Simulation summary

1. Ta₅Ti₃C₄ (space group No. 8): optB88-vdW (remark: doubtful: it includes the strain energy of another functional's geometry) formation energy -0.7 eV/atom
2. CdZn₃Se₃Te (space group No. 8): WC formation energy -0.5 eV/atom
3. Tl₃TeBr (space group No. 12): r2SCAN+rVV10 formation energy -0.6 eV/atom
4. NiRhAl2 (space group P4/mmm): HSE formation energy -1.0 eV/atom
5. AgLa₂Y (space group No. 99): r²SCAN formation energy -0.1 eV/atom
6. CuAu2AsTe4 (space group I-42m): rVV10 (remark: doubtful: it includes the strain energy of another functional's geometry) formation energy 0.1 eV/atom
7. In₆PAs₅ (space group No. 115): r²SCAN formation energy -0.4 eV/atom
8. Mg₃AuCu₂ (space group No. 164): AM05 formation energy -0.2 eV/atom
9. YLa2Al2 (space group Cmmm): rVV10 (remark: doubtful: it includes the strain energy of another functional's geometry) formation energy -0.2 eV/atom
10. LaAg₃Ga (space group No. 8): DFT-LDA (remark: doubtful: it includes the strain energy of another functional's geometry) formation energy -0.3 eV/atom
11. Ga₄Al₂N₄SbP (space group No. 8): PBEsol+D3 (remark: doubtful: it includes the strain energy of another functional's geometry) formation energy -0.4 eV/atom
12. Co₅AlIn₂ (space group No. 139): WC (remark: doubtful: it includes the strain energy of another functional's geometry) formation energy 0.0 eV/atom